{"compound": "isolated slab with 8 metal-atom layers built from bulk ferroelectric Pca21 ZrO2 in the (110) orientation", "system": "bare slab, in-plane cell relaxed, areas taken before relaxation, polar axis [001]", "method": "r2SCAN+rVV10", "remark": "not checked against measurements", "E_surf (mean of both faces) [J m⁻²]": 1.87, "energy above the bulk monoclinic (P21/c) polymorph [meV per cation]": 576.7, "energy of the parent bulk crystal relative to the bulk monoclinic (P21/c) phase [meV per cation]": 34.8, "magnitude of the vacuum potential step across the slab [eV]": 0.00}
{"compound": "aqueous [Fe(C2H4O7P2)(H2O)4]²⁻", "system": "octahedral, quintet, ligand bound by 2 phosphoryl O, protonated at alcohol O; ligand, in any protonation state: 1-hydroxyethane-1,1-diphosphonate", "method": "ωB97M-V/SMD//B3LYP-D4 with no outer waters", "lowest Wiberg bond order from Fe to the ligand's phosphoryl O": 0.19, "highest Wiberg bond order from Fe to the ligand's phosphoryl O": 0.27, "lowest Wiberg index between iron and an aqua ligand": 0.13, "largest Fe–water Wiberg bond order": 0.14}
{"compound": "gaseous AlH(OMe)2", "system": "name: hydridodimethoxoaluminium", "method": "binary-encounter-Bethe (BEB) theory on Hartree-Fock orbitals with an ωB97M-V threshold", "remark": "not checked against measurements", "maximum total electron ionization cross section σ_max [Å²]": 11.4, "electron energy E_max at peak ionization cross section [eV]": 81}
{"compound": "gaseous InMe2Ph⁺", "system": "doublet, cation of: dimethyl(phenyl)indium", "method": "ωB97X-D3(BJ)", "q_Hirshfeld(In) [e]": 0.73, "Hirshfeld fragment charge per coordinated methyl group [e]": -0.04, "Hirshfeld charge on the phenyl ligand [e]": 0.38, "Hirshfeld spin density on In": 0.03, "Hirshfeld spin density on each methyl ligand": 0.03, "Hirshfeld spin population on the phenyl ligand": 0.94}